First-principles data

Hf2Ti3CN4 [R-3m] by rSCAN (remark: doubtful: it includes the strain energy of another functional's geometry) => formation enthalpy -1.8 eV/atom
MgBi2TiS6 [R3] by HSE06 hybrid DFT => calculated Eg (direct) 1.633 eV
orthorhombic dicalcium silicide, shear strain of +1.8% between the [100] and [010] directions by DFT (PBEsol) => E(ε) − E(0) 0.969 meV/atom, stress in shear 0.649 GPa
MgCd2ZnTe4 [I-4] by PET-OMAD-S+D3(BJ) (machine-learned potential) => VRH shear modulus G 14.46 GPa, modulus of elasticity (Hill average) 39.19 GPa, elastic modulus C11 56.54 GPa, elastic modulus C12 39.44 GPa, elastic modulus C13 39.42 GPa, elastic modulus C33 57.26 GPa
InMnHfF7 [Cmcm] by PBE+U => formation enthalpy -3.4 eV/atom
Ta2HfC3 [Immm] by PET-OMAD-S (machine-learned potential) (remark: without LO-TO splitting) => maximum zone-center phonon frequency (no LO-TO splitting) 655 cm^-1
zirconium tetrachloride [P2/c], pressurized to 6 GPa by DFT-LDA => electron band mass 0.96 m₀
ScVPSb [P6_3mc] by PW91 => mean atomic volume 19 Å³/atom